First-principles data

Compound; System; Functional; Remark; Segregation energy from a substitutional site in bulk Cu (negative if bound) [eV]
P at the [-111] Σ13 (431) symmetric tilt grain boundary in fcc Cu; Cu substitutional site, 1.2 Å off the boundary plane, 1 solute/0.98 nm²; DFT-r2SCAN; this method missed its lab check; -0.47